When the Σ43 (556)[1-10] symmetric tilt grain boundary in bcc Nb is calculated with r2SCAN meta-GGA (remark: a lower structure may exist), the minimum Nb-Nb distance is 2.49 Å.